Simulation summary

bcc elemental tantalum, +1% (111) biaxial strain, out-of-plane dimension fixed
functional: GAM
density of states within about 0.2 eV of the Fermi level: 1.349 states/eV per atom
mean Fermi velocity: 5.434 10⁵ m/s
energy relative to the unstrained cell: 5.043 meV/atom
mean in-plane stress, positive in tension: 4.690 GPa

La4GeAsTe2 [P2/m]
functional: HSE
lowest optical phonon at the zone centre (negative if imaginary): 67.60 cm⁻¹

Sn3GeTe4 [P2/c]
functional: SCAN+rVV10
volume: 30.2 Å³ per atom

Zr4Ag [C2/m]
functional: PET-OMAD-S (machine-learned potential)
formation energy: -0.03 eV per atom

Zr5Se6Te4 [P-3m1], +1% biaxial strain in the (0001) plane
functional: r2SCAN+rVV10
lattice constant a: 3.897 Å
lattice constant c: 32.03 Å
density: 5.678 g/cm³
mean distance to the nearest neighbour: 2.769 Å
shortest distance from Se to its first shell of neighbours: 2.685 Å
longest distance from Se to its first shell of neighbours: 2.717 Å

CuMgAlSe3 [Cm]
functional: AM05
electron effective mass: 0.14 electron masses

Co2NiPt2 [R3m]
functional: r²SCAN
remark: doubtful: the cell is unstable against strain in DFT
elastic constant C11: 348.8 GPa
elastic constant C12: 177.4 GPa
elastic constant C13: 130.7 GPa
elastic constant C33: 368.2 GPa
elastic constant C44: 32.22 GPa

Sn3Si2 [R-3m], at a pressure of 0.5 GPa
functional: optPBE-vdW
volume: 29.6 Å³ per atom

Pd2Au2Al [I4/mmm]
functional: PET-OMat-S (machine-learned potential)
volume: 16.0 Å³ per atom

Cs2O, sheet
functional: r²SCAN
mean distance to the nearest neighbour: 2.860 Å
height between the outermost atoms: 3.043 Å
lattice constant a: 4.194 Å
mean distance from the Cs site to its 3 nearest neighbours: 2.860 Å

barium metaniobate (BaNb2O6) [Pmma], +2.4% (001) biaxial strain, out-of-plane dimension fixed
functional: r²SCAN
mean distance to the nearest neighbour: 2.071 Å
shortest distance from Ba to its first shell of neighbours: 2.848 Å
longest distance from Ba to its first shell of neighbours: 2.964 Å

CrOs3 [Pmmn]
functional: HSE
remark: without LO-TO splitting
highest zone-center phonon: 271 cm⁻¹

PdPtSi2 [P4mm], +1% uniaxial deformation along [100]
functional: AM05
density of states within about 0.2 eV of the Fermi level: 0.192 states/eV per atom
mean Fermi velocity: 7.238 10⁵ m/s
energy relative to the unstrained cell: 0.450 meV/atom
uniaxial stress, positive in tension: 1.019 GPa

Ir2PtAl3 [P4/mmm], in the Co2PtAl3 lattice
functional: r²SCAN
elastic constant C33: 433.3 GPa
elastic constant C44: 183.2 GPa
Poisson's ratio (Hill average): 0.328
longitudinal speed of sound in a polycrystal: 6.266 km/s
transverse speed of sound in a polycrystal: 3.173 km/s
elastic Debye temperature: 458.7 K

Sr3NbN3 [Cmcm]
functional: BLYP
calculated band gap: 0.89 eV

iridium monosilicide (IrSi) [P2_1/c]
functional: r²SCAN
shortest distance from Ir to its first shell of neighbours: 2.395 Å
longest distance from Ir to its first shell of neighbours: 2.689 Å

TaSiNi12Ga2 [I4/mmm]
functional: GGA-PBEsol
density of states within about 0.4 eV of the Fermi level: 0.753 states/eV per atom

GeBi3O7 [C222_1], in the SnBi3O7 lattice
functional: r²SCAN
mean distance to the nearest neighbour: 2.100 Å
mean distance from the Ge site to its 6 nearest neighbours: 1.968 Å

Ta3Ni4 [I4/mmm], -1.6% (110) biaxial strain
functional: r²SCAN
strain normal to the (110) plane: 1.190 %

Ag4CuCl5 [R3m], +2.4% (0001) biaxial strain, out-of-plane dimension fixed
functional: HSE
mean distance to the nearest neighbour: 2.562 Å
shortest distance from Cl to its first shell of neighbours: 2.363 Å
longest distance from Cl to its first shell of neighbours: 2.642 Å

Pb2HgSTe2 [I4/mmm], at 4.5 GPa
functional: HSE
density of states within about 0.2 eV of the Fermi level: 0.066 states/eV per atom

K3Na2Br5 [I4/mmm]
functional: GW (G0W0 from r2SCAN)
calculated band gap: 6.60 eV

Hf3Pd2Ni2P4 [Pm]
functional: GGA-PBEsol
volume: 15.2 Å³ per atom

Zr2Ti2Cr3N7 [R3m]
functional: GGA-PBEsol
volume: 9.6 Å³ per atom